First-principles data

formula  space group  case  experiment  functional  remark  result
GaAl4P5  Cm  +2% biaxial strain in the (001) plane, other dimensions held  -  DFT (PBEsol)  -  mean electron mass 0.34 electron masses
SiPb  P63mc  -  -  r2SCAN meta-GGA  doubtful: it includes the strain energy of another functional's geometry  energy of formation 0.5 eV per atom
In2SSe2  P-3m1  +2% biaxial strain in the (0001) plane  -  HSE06 hybrid DFT  -  calculated smallest direct gap 1.200 eV
MnCl2  C2/m  +4.5% shear strain between [010] and [100]  -  rev-vdW-DF2  -  largest spin moment on one atom 4.400 μB; energy relative to the unstrained cell 2.718 meV/atom; shear stress 0.870 GPa
Y2Ru2GeSi  Pmn21  +1.5% uniaxial strain along [100], other dimensions held  -  DFT (PBE)  -  mean distance to the nearest neighbour 2.645 Å; shortest distance from Ge to its first shell of neighbours 2.553 Å; longest distance from Ge to its first shell of neighbours 2.607 Å
rutile-type ZrO2  -  -1.2% biaxial strain in the (100) plane  unstrained ZrO2 (phase not stated): electronic permittivity = 4.8 (refractive index squared), refractive index = 2.2 (at 633 nm)  DFT (PBE)  -  lowest optical phonon at the zone centre (negative if imaginary) 119.7 cm⁻¹; mean electronic relative permittivity 5.070; long-wavelength refractive index (mean over directions) 2.252
CaFeO2  P4/mmm  -  -  CHGNet 0.3.0 (machine-learned potential)  -  shear modulus (Hill average) 36.28 GPa; Young's modulus (Hill average) 94.99 GPa; elastic constant C11 191.7 GPa; elastic constant C12 89.57 GPa; elastic constant C13 29.98 GPa; elastic constant C33 113.5 GPa
PbZnSeTe  P3m1  -  -  DFT (PBEsol)  -  lowest optical phonon at the zone centre (negative if imaginary) 24.85 cm⁻¹; mean electronic relative permittivity 9.256; long-wavelength refractive index (mean over directions) 3.042
Rh2NiCu2  Immm  -  -  SevenNet-0 (machine-learned potential)  -  bulk modulus 200 GPa
NaCd  Pmmn  +2.4% uniaxial strain along [100], other dimensions held  -  WC  -  density of states within about 0.2 eV of the Fermi level 0.402 states/eV per atom; energy relative to the unstrained cell 2.004 meV/atom; uniaxial stress, positive in tension 1.024 GPa
BAlAsSb  Pmm2  -  -  DFT (PBEsol)  -  lowest optical phonon at the zone centre (negative if imaginary) 63.83 cm⁻¹
ZrSe2  P-3m1  -1.5% uniaxial strain along [11-20]  -  PBE+D3(BJ)  -  energy relative to the unstrained cell 2.046 meV/atom; uniaxial stress, positive in tension -1.600 GPa